Calculated properties

| Formula | Symmetry | Method | Result |
|---|---|---|---|
| Mg2EuAs2 | P-3m1 | GGA-PBEsol | total magnetic moment per atom 1.4 μB/atom |
| V4Fe3W | Im-3m | PET-OMat-S (machine-learned potential) | polycrystalline shear modulus in the Voigt-Reuss-Hill approximation 91.86 GPa; VRH Young's modulus 239.6 GPa; frequency of the highest optical mode at Γ in the computed cell 313.0 cm⁻¹; alloy formation enthalpy from the Pm3̄m parent compounds VW and VFe 18.82 meV per atom; ν (Hill average) 0.304; speed of sound (longitudinal, polycrystalline) 5.998 km/s |